{"compound": "rhombohedral MoSc3O6", "space_group": "R-3", "system": "substitutional La impurity at the Sc site (La(Sc)), 1 in 12", "method": "r2SCAN+D3(BJ)-ATM", "remark": "doubtful: it includes the strain energy of another functional's geometry", "substitution energy [eV]": 1.06}
{"compound": "monoclinic NbTaK2O6", "space_group": "Cm", "system": "substitutional Mo impurity at the Ta site (Mo(Ta)), 1 in 4", "method": "r2SCAN+D3(BJ)-ATM", "substitution energy [eV]": 4.05}
{"compound": "CdF2", "space_group": "P42/mnm", "system": "Ga substituting for Cd, 1 in 8", "method": "vdW-DF2", "remark": "doubtful: it includes the strain energy of another functional's geometry", "substitution energy [eV]": 0.42}
{"compound": "tetragonal Sr5Ge3", "space_group": "I4/mcm", "system": "substitutional Ga impurity at the Ge site (Ga(Ge)) (8-fold site), 1 in 12", "method": "r2SCAN meta-GGA", "substitution energy [eV]": 0.97}
{"compound": "tetragonal AgAuMg2", "space_group": "P4/mmm", "system": "substitutional Cd impurity at the Mg site (Cd(Mg)), 1 in 16", "method": "DFT (PBEsol)", "substitution energy [eV]": 0.49}
{"compound": "hexagonal AlZr3N2", "space_group": "P63/mmc", "system": "substitutional Nb impurity at the Zr site (Nb(Zr)) (6-fold site), 1 in 24", "method": "DFT (PBEsol)", "substitution energy [eV]": 1.45}
{"compound": "Ag2CuSbS4", "space_group": "I-42m", "system": "Se substituting for S, 1 in 16", "method": "r2SCAN meta-GGA", "substitution energy [eV]": 0.15}
{"compound": "orthorhombic ordered AlP0.625Sb0.375", "space_group": "Amm2", "system": "substitutional S impurity at the P site (S(P)) (site 1 of 4), 1 in 20", "method": "DFT-LDA", "remark": "doubtful", "substitution energy [eV]": -0.03}
{"compound": "tetragonal MoNb5Ti2", "space_group": "I4/mmm", "system": "substitutional Ta impurity at the Nb site (Ta(Nb)) (14-fold site), 1 in 20", "method": "MS0", "remark": "doubtful: it includes the strain energy of another functional's geometry", "substitution energy [eV]": -0.01}
{"compound": "RbZnP", "space_group": "P-6m2", "system": "Se substituting for P, 1 in 12", "method": "r2SCAN+D3(BJ)", "remark": "doubtful", "substitution energy [eV]": -0.25}
{"compound": "rhombohedral Zn6Hg2S5Se3", "space_group": "R3m", "system": "substitutional Cl impurity at the Se site (Cl(Se)) (site 1 of 3), 1 in 9", "method": "r2SCAN meta-GGA", "substitution energy [eV]": 0.97}
{"compound": "triclinic Sn2SiGe3", "space_group": "P1", "system": "substitutional Bi impurity at the Ge site (Bi(Ge)) (site 3 of 6), 1 in 12", "method": "TM", "remark": "doubtful: it includes the strain energy of another functional's geometry", "substitution energy [eV]": 1.05}
{"compound": "triclinic BaSi7P10", "space_group": "P1", "system": "substitutional Se impurity at the P site (Se(P)) (site 3 of 10), 1 in 20", "method": "r2SCAN meta-GGA", "remark": "doubtful", "substitution energy [eV]": 0.68}
{"compound": "tetragonal CuBaSeF", "space_group": "P4/nmm", "system": "substitutional Cl impurity at the F site (Cl(F)), 1 in 8", "method": "r2SCAN meta-GGA", "substitution energy [eV]": 3.00}
{"compound": "tetragonal Au2Nb3", "space_group": "I4/mmm", "system": "substitutional Ti impurity at the Nb site (Ti(Nb)) (next to 2 Au and 12 Nb), 1 in 15", "method": "TM", "remark": "doubtful: it includes the strain energy of another functional's geometry", "substitution energy [eV]": 0.17}
{"compound": "Mg2ScBiO6", "space_group": "R3", "system": "Sn substituting for Sc, 1 in 7", "method": "r2SCAN meta-GGA", "substitution energy [eV]": 5.22}
{"compound": "orthorhombic Ga4CuAu3Sr2", "space_group": "C222", "system": "substitutional Hg impurity at the Ga site (Hg(Ga)) (site 1 of 3), 1 in 12", "method": "N12", "remark": "doubtful: it includes the strain energy of another functional's geometry", "substitution energy [eV]": 0.50}
{"compound": "tetragonal lead monoxide", "space_group": "I4/m", "system": "substitutional Bi impurity at the Pb site (Bi(Pb)), 1 in 12", "method": "PET-OMat-S (machine-learned potential)", "remark": "doubtful: it includes the strain energy of another functional's geometry", "substitution energy [eV]": 0.56}
{"compound": "orthorhombic Pt3IrCa2Si4", "space_group": "C222", "system": "substitutional Ti impurity at the Ca site (Ti(Ca)), 1 in 6", "method": "HSE06 hybrid DFT", "substitution energy [eV]": 1.33}
{"compound": "tetragonal Zr2Hf3CN4", "space_group": "I4/mmm", "system": "substitutional Bi impurity at the Zr site (Bi(Zr)), 1 in 10", "method": "HSE06 hybrid DFT", "substitution energy [eV]": 7.74}
{"compound": "ZrAgZn2", "space_group": "P4/mmm", "system": "Cu substituting for Zn, 1 in 16", "method": "OFR2", "remark": "doubtful: it includes the strain energy of another functional's geometry", "substitution energy [eV]": 0.38}
{"compound": "trigonal NiIr2Sc3", "space_group": "P-3m1", "system": "substitutional Pd impurity at the Ir site (Pd(Ir)) (site 2 of 3), 1 in 12", "method": "OFR2", "remark": "doubtful: it includes the strain energy of another functional's geometry", "substitution energy [eV]": 0.28}
{"compound": "rhombohedral TaBiBa2O6", "system": "substitutional W impurity at the Ta site (W(Ta)), 1 in 4", "method": "r2SCAN-L", "remark": "doubtful: it includes the strain energy of another functional's geometry", "substitution energy [eV]": 3.58}
{"compound": "Sc3GeN2", "space_group": "P63/mmc", "system": "As substituting for N, 1 in 12", "method": "SCAN+rVV10", "remark": "doubtful: it includes the strain energy of another functional's geometry", "substitution energy [eV]": 3.72}